Compound  System  Method  Remark  Base-10 logarithm of the per-site net rate in s⁻¹ at 250 °C, assuming no competing reactions  Base-10 logarithm of the per-site net rate in s⁻¹ at 400 °C, assuming no competing reactions  Base-10 logarithm of the per-site net rate in s⁻¹ at 550 °C, assuming no competing reactions
bare Co(0001) slab  reaction [C4H9O3P]H* + MoO2Cl2 → [C4H9O3P]MoOCl2(OH)* at a full inhibitor layer of butylphosphonic acid (bound by BuPO3H2 → PC4H10O3* + ½ H2; 5.4 per nm²), less one molecule per cell,, 1.47 nm² supercell, gas pressure 10 Pa  transition-state theory on rev-vdW-DF2//r2SCAN+rVV10  not checked against measurements; from a constrained structure, not a true saddle; the product can fall back, so it assumes a further step that takes 1 s; the top may be a constrained point on the way into the layer; with estimated vibrations  -5.5  -7.2  -8.3